cleavage of hydrogen from surface-bound CH3N(CH2)CCH2, with CH2CN(CH2)CH2 and H both staying adsorbed, on NiSi2(111) terminated by silicon / r2SCAN+rVV10//rev-vdW-DF2 (remark: not checked against measurements) / reaction energy (each species adsorbed separately): 0.11 eV
clean Si(100)-p(2×2) with buckled dimers, surface Si atom (bonded to 3 Si, and to C of the adsorbate; 0.2 Å below the adsorbate-free surface's top heavy atom) beside reacted AlMeCl2 (split into AlCl2 (on Si) and CH3 (on Si)), coverage 0.85 per nm² / r2SCAN+rVV10 (remark: other products may be lower) / shortest bond length Si-Si: 2.37 Å / longest bond length Si-Si: 2.42 Å / bond length Si-C (to the adsorbate): 1.88 Å